DFT results

compound	space group	experiment	method	remark	compression modulus [GPa]
orthorhombic ordered MgS0.6Te0.2Se0.2	Imm2, #44	-	PBEsol	-	67
tetragonal CoCu2	I4/mmm, #139	-	SevenNet-l3i5 (machine-learned potential)	-	188
hexagonal CaAu2Al	P63/mmc, #194	-	PBEsol	-	69
tetragonal Ca5Zn4Ga	P4/mmm, #123	-	PBEsol	-	38
trigonal CoAg	P-3m1, #164	-	PBEsol	-	158
rhombohedral LaFe2Si	R-3m, #166	-	PBEsol	-	112
monoclinic BaYCuSe3	P21/m, #11	-	PBEsol	-	49
orthorhombic V5Ni	Cmmm, #65	-	MEAM (force field)	-	176
hexagonal Hf6VAs2	P-62m, #189	-	PET-MAD-S 1.6 (machine-learned potential)	-	127
Zr2NbSi2	P4/mbm	-	r2SCAN	-	159
orthorhombic VNi2Zn	Cmmm, #65	-	PET-OMat-S (machine-learned potential)	-	168
monoclinic Fe2Pd4Ni5	C2/m, #12	-	EAM (force field)	-	152
rhombohedral ordered Ga0.375Al0.625As0.75Sb0.25	R3m, #160	-	PET-MAD-S 1.6 (machine-learned potential)	-	61
orthorhombic TaW3Se6Te2	Pmm2, #25	-	rVV10	-	47
orthorhombic ordered BaSe0.75Te0.25	Pmmm, #47	-	r2SCAN	-	36
monoclinic AgSi2P3	Cm, #8	-	SOGGA	-	98
orthorhombic Ta6W5Ru	Immm, #71	-	MACE-MPA-0 (machine-learned potential)	-	309
trigonal Ca2MgHf9N3	P-3m1, #164	-	SevenNet-0 (machine-learned potential)	-	155
monoclinic ordered Mg0.5Cd0.5Te0.5Se0.5	Cc, #9	-	r2SCAN	-	44
Ni4AgAl5	P4/mmm	-	PBEsol	-	154
rhombohedral Zn2Pt3Si	R-3m, #166	-	r2SCAN	-	181
hexagonal Ti3Ni13	P-6m2, #187	-	r2SCAN	doubtful	210
monoclinic Pt3Cu4	C2/m, #12	-	PET-OMAD-S (machine-learned potential)	-	191
2H-InAs	-	InAs (cubic, F-43m): bulk modulus 58 GPa	HSE06	-	58